Task: estimate the r²SCAN+rVV10 result for Fr2PuO3 (Cmc21).
Answer: net moment 0.00 μB per atom

Q: What does r²SCAN+U+rVV10 give for trigonal Cl8Cs3Mn2Tl (P-3m1)?
A: The net moment is 0.00 μB per atom.

Q: What does r²SCAN+U give for monoclinic Li5NiO8Si2 (C2)?
A: The net moment is 0.19 μB per atom.

Task: estimate the r²SCAN+U result for triclinic Cr3Fe3Li4O16Sn2 (P1).
Answer: net moment 0.00 μB per atom

Q: What does r²SCAN+U give for orthorhombic Gd4Mo4O11 (Pbam)?
A: The net moment is 0.00 μB per atom.

Q: What does r2SCAN give for monoclinic Ag3F7Rh (Cm)?
A: The net moment is 0.09 μB per atom.

Task: estimate the r2SCAN result for orthorhombic AgMnSe4U (Imma).
Answer: net moment 0.86 μB per atom

Task: estimate the r²SCAN+U result for LiMnCrF6 (P-31c).
Answer: net moment 0.89 μB per atom
Experiment gives LiMnCrF6 (phase not stated) a saturation moment per atom of 0.456 μB (4.2 K).

Q: What does r²SCAN+U give for monoclinic Cl4TlU (C2/c)?
A: The net moment is 0.50 μB per atom.

Task: estimate the r2SCAN result for orthorhombic InScY3 (Cmcm).
Answer: net moment 0.00 μB per atom

Q: What does r2SCAN give for Sr16Ru15O48 (P-1)?
A: The net moment is 0.38 μB per atom.

Task: estimate the r²SCAN+rVV10 result for orthorhombic BaCsSe4U (Cmcm).
Answer: net moment 0.00 μB per atom

Task: estimate the r²SCAN+U result for BiCoPaO5 (C2/c).
Answer: net moment 0.00 μB per atom

Task: estimate the r2SCAN result for tetragonal ordered FeGa0.5Al0.5 (P4/mmm).
Answer: net moment 0.00 μB per atom

Q: What does r²SCAN+rVV10 give for monoclinic HI2Np (Cm)?
A: The net moment is 0.00 μB per atom.

Q: What does r²SCAN+U+rVV10 give for Cs2CaVBr6 (R-3m)?
A: The net moment is 0.00 μB per atom.